{"compound": "bare IrO2(110) surface", "system": "surface O atom (bonded to 3 Ir; 3.2 Å below the surface's top heavy atom; one of 6 alike)", "method": "RPBE ΔSCF on r2SCAN+rVV10 geometries", "remark": "its lab check passed, but had no case like this; the thin slab distorts", "core-level O 1s binding energy (from the Fermi level, calibrated to one measured line) [eV]": 530.76, "core-level O 1s binding-energy shift (relative to the substrate's own line) [eV]": 0.45}
{"compound": "short-circuited RuO2(101)/wz-AlN(0001)/RuO2(101) heterostructure with each electrode terminated by its O plane", "system": "8 cation planes thick, rutile RuO2 strained to fit the film, single domain, at the interface that the polarization points away from", "method": "r2SCAN+rVV10", "remark": "not checked against measurements; an electrode reconstructed; an interface reacted", "areal density of contacts from the film's Al to the electrode's O [per nm²]": 16.0, "shortest length of contacts from the film's Al to the electrode's O [Å]": 1.81, "mean length of contacts from the film's Al to the electrode's O [Å]": 1.85, "areal density of contacts from the film's N to the electrode's Ru [per nm²]": 14.0, "shortest length of contacts from the film's N to the electrode's Ru [Å]": 1.91, "mean length of contacts from the film's N to the electrode's Ru [Å]": 2.12}
{"compound": "SrHfO3 (perovskite, 8 f.u.) with 1 Ga-for-Hf and 1 Nb-for-Hf substitutions", "system": "lowest arrangement found, stress-free, space group P-1, pseudocubic axes a ≤ b ≤ c, single domain at 0 K and fixed strain", "method": "LDA", "remark": "the same calculation in r2SCAN+rVV10 missed its lab check", "lowest principal static permittivity": 28.0, "middle principal static permittivity": 30.0, "highest principal static permittivity": 39.6}
{"compound": "dissociative (e,2e) ionization of gas-phase InH2(NH2) to NH2⁺ and neutral InH2", "method": "PBE0-D3(BJ)//ωB97X-D3(BJ)", "remark": "not checked against measurements", "thermochemical threshold energy at 0 K [eV]": 14.25}
{"compound": "InGaZnO4 in a low-density amorphous state at 5.24 g/cm³", "system": "O atom (neighbours Ga at 1.81 Å (which has 4 O), Zn at 1.87 Å (3 O), Zn at 1.98 Å (4 O)), defect-free quenched configuration #6", "method": "r2SCAN ΔSCF", "remark": "not checked against measurements; a learned potential made the glass", "core-level O 1s binding-energy shift (relative to its element's mean in the defect-free film) [eV]": 0.26}
{"compound": "wurtzite AlN", "space_group": "P63mc", "system": "interstitial O, charge -2, no free-carrier scattering, 1e20 defects/cm³", "method": "HSE06 (partly with r2SCAN force constants) + T-matrix and Boltzmann transport", "remark": "the same calculation in r2SCAN missed its lab check on dopants that give free carriers; the defect's scattering is probably a little low", "lattice thermal conductivity at 300 K (perpendicular to c) [W/(m K)]": 118, "lattice thermal conductivity at 300 K (along c) [W/(m K)]": 119}
{"compound": "W(cyclo[CCHCHCHCH]) adsorbed on W(110)", "method": "r2SCAN+rVV10//rev-vdW-DF2", "remark": "the same calculation in rev-vdW-DF2 missed its lab check", "formation energy (against W(s), CH4(g) and H2(g)) [eV]": 5.78}
{"compound": "diamond-cubic Ge", "space_group": "Fd-3m, #227", "system": "vacancy-F pair (V(Ge)–F(i)), μ_tot(q = +1) = 0 μB, μ_tot(q = 0) = 1 μB", "method": "r2SCAN", "remark": "one charge would lose its carrier to a band", "mass-weighted displacement ΔQ between the charge states (+1/0) [amu^½ Å]": 3.23, "largest displacement of an atom between the charge states (+1/0) [Å]": 0.30}
{"compound": "zinc-blende AlAs", "system": "Zn on the Al site (ZnAl)", "method": "r2SCAN", "Bader charge of the Zn atom (defect charge -1) [e]": 0.60}
{"compound": "one Al atom on free-standing monolayer 1T-SnS2 with one S vacancy in the upper face", "method": "RPBE on r2SCAN+rVV10 geometries", "remark": "not checked against measurements; may not be converged; a trap on the path costs more to leave; from below, a trap on the path costs more to leave; the highest hop lies on one face, not in the crossing", "barrier to pass through the sheet from where it lands (from above) [eV]": 0.70, "barrier to pass through the sheet from where it lands (from below) [eV]": 2.59}
{"compound": "AuCu3-type ScIn3", "space_group": "Pm-3m", "system": "r2SCAN structure", "method": "r2SCAN + Boltzmann transport with a constant mean free path", "remark": "this method missed its lab check", "ordinary weak-field Hall coefficient at 295 K (negative if electron-like) [×10⁻¹⁰ m³/C]": -1.64}
{"compound": "AlMe3 adsorbed on TiN(111), with a full layer of NH in the places of the next N", "system": "associative (non-dissociative) adsorption at 1.08 nm⁻²", "method": "vdW-DF2", "remark": "not checked against measurements; an idealized termination; counts from the monomer, though the vapour can be largely dimers", "adsorption energy (negative if bound) [eV]": -0.47}
{"compound": "Cu at the Σ3 (110) twist grain boundary in bcc Mo", "system": "substituting on the most compressed Mo site, one solute atom per 0.84 nm²", "method": "r2SCAN", "remark": "this method missed its lab check", "segregation energy from a substitutional site in bulk Mo (negative if bound) [eV]": 0.08}
{"compound": "4H-SiC", "space_group": "P63mc, #186", "system": "N-N pair (N(i)–N(i)), 4H polytype, charge +1, spin 1/2, about C1 symmetry, nucleus: N with 2 C at 1.42 to 1.43 Å and 1 Si at 1.67 Å, part of the defect and with the most spin", "method": "PBEsol on HSE06 geometries", "remark": "this charge is never the stable one", "isotropic ¹⁴N hyperfine coupling a [MHz]": 4.74, "axial ¹⁴N hyperfine coupling b (A∥ = a + 2b) [MHz]": 10.2, "quadrupole coupling eQVzz/h of ¹⁴N [MHz]": 3.20, "net spin on the atom (in its Voronoi cell) [electrons]": 0.178}
{"compound": "single Si vacancy on Y-terminated YSi(010) (CrB type)", "system": "unreconstructed, termination with the lowest surface energy", "method": "r2SCAN", "remark": "not checked against measurements; uses lower magnetic states in which it wasn't relaxed; this ideal face wouldn't be stable in equilibrium", "Vineyard attempt frequency (along [001]) [THz]": 48, "magnitude of the saddle's imaginary frequency (along [001]) [THz]": 2.3}
{"compound": "Cu(111) with a single adatom", "system": "added Cu atom (originally bonded to 3 Cu) carrying 2 Cl and 1 N2H4, surface unit cell of 1.37 nm²", "method": "r2SCAN+rVV10", "Bader charge of the Cu atom [e]": 0.56, "total Bader charge of the ligands [e]": -1.05, "outward displacement of the Cu atom [Å]": 0.16, "length of the Cu atom's shortest bond to the surface [Å]": 2.44, "number of the Cu atom's remaining bonds to the surface": 3}
{"compound": "amorphous Ta2O5 surface with an OH density of 4.7 nm⁻²", "system": "reaction Mo(cht)(CO)3 → Mo(cht)(CO)2* + CO (Mo(cht)(CO)3 = tricarbonyl(cycloheptatriene)molybdenum), 1.27 nm² supercell, gas pressure 10 Pa", "method": "transition-state theory on ωB97M-V//r2SCAN+rVV10", "remark": "r2SCAN+rVV10 missed its lab check on sticking probabilities; one patch of a glass that a learned potential made; other bonds change too; the slab has a lower form", "log10 of the net rate per site in s⁻¹, ignoring competing reactions (150 °C)": -6.5, "log10 of the net rate per site in s⁻¹, ignoring competing reactions (250 °C)": -4.8, "log10 of the net rate per site in s⁻¹, ignoring competing reactions (350 °C)": -4.4, "log10 of the net rate per site in s⁻¹, ignoring competing reactions (450 °C)": -4.2}
{"compound": "wurtzite-type GaN with indium substituted on 16.7% of the cation sites", "system": "(0001) film, 0% epitaxial strain, one Ga40In8N48 SQS supercell", "method": "r2SCAN+rVV10", "mean Born effective charge of Ga (perpendicular to c) [e]": 2.66, "mean Born effective charge of Ga (along c) [e]": 2.79, "mean Born effective charge of In (perpendicular to c) [e]": 2.76, "mean Born effective charge of In (along c) [e]": 2.95, "mean Born effective charge of N (perpendicular to c) [e]": -2.68, "mean Born effective charge of N (along c) [e]": -2.82}
{"compound": "bare CoSi2(111), ending in a Si-Co-Si trilayer", "system": "surface Si atom (bonded to 3 Co and 2 Si, and to C of the adsorbate; 0.1 Å below the adsorbate-free surface's top heavy atom) beside intact adsorbed CF3COOH, coverage 0.91 per nm²", "method": "RPBE ΔSCF on r2SCAN+rVV10 geometries", "remark": "its lab check passed, but had no case like this; at best metastable, as a reacted form is lower", "core-level Si 2p3/2 binding energy (from the Fermi level, calibrated to one measured line) [eV]": 99.35, "core-level Si 2p3/2 binding-energy shift (relative to the substrate's own line) [eV]": -0.14}
{"compound": "an isolated pair of neutral Zr and Ru atoms", "system": "lowest electronic state found, relative to the separate atoms", "method": "scalar-relativistic LDA", "remark": "not checked against measurements", "interaction energy (1.3 Å apart) [eV]": 29.85, "interaction energy (1.4 Å apart) [eV]": 13.28, "interaction energy (1.5 Å apart) [eV]": 3.180, "interaction energy (1.6 Å apart) [eV]": -2.802, "interaction energy (1.8 Å apart) [eV]": -7.895, "interaction energy (2 Å apart) [eV]": -8.690}
{"compound": "O interstitial near the amorphous Al2O3/amorphous InGa3Zn2O8 interface", "system": "0.9 Å into the amorphous InGa3Zn2O8 from interface 2, bonded to 1 Al + 1 In + 1 O at charge +2, bonded to 1 Ga + 1 In + 1 Zn at charge -2", "method": "HISS", "remark": "one site in one model; not converged with the cell's size; the same calculation in HSE06 missed its lab check", "effective correlation energy U (charge +1) [eV]": -0.55}
{"compound": "gaseous N2H", "system": "name: diazenyl radical", "method": "B2GP-PLYP-D3(BJ)//ωB97X-D3(BJ)", "remark": "the neutral has a lower form", "adiabatic ionization energy [eV]": 8.22}
{"compound": "polar o-Hf0.5Zr0.5O2 (Pca2_1) with a cation sublattice that is 12.5% W and 6.25% vacant, the vacancies compensating the W", "system": "zero stress, single Zr14Hf12W4O64 SQS, single domain, axis 1 ∥ long axis, axis 3 ∥ P (fluorite reference)", "method": "r2SCAN+rVV10", "remark": "not checked against measurements; the polar phase is strongly distorted", "elastic constant C11 [GPa]": 225, "elastic constant C22 [GPa]": 305, "elastic constant C33 [GPa]": 299, "elastic constant C23 [GPa]": 118, "elastic constant C13 [GPa]": 67, "elastic constant C12 [GPa]": 113}
{"compound": "3R-MoS2", "system": "In on the Mo site (InMo)", "method": "DD-RSH-CAM", "remark": "a charge may not be stable; this method missed its lab check", "transition level above valence band (-2/-3) [eV]": 1.28, "transition level below conduction band (-2/-3) [eV]": 0.10}